First-principles data

r²SCANh predicts that stibnite (antimony(III) sulfide) has a C33 of 32.0 GPa, a C44 of 26.8 GPa and a C66 of 6.7 GPa.
rev-vdW-DF2 predicts that rhombohedral antimony tritelluride has a C33 of 41.4 GPa, a C44 of 28.9 GPa and a C66 of 28.4 GPa.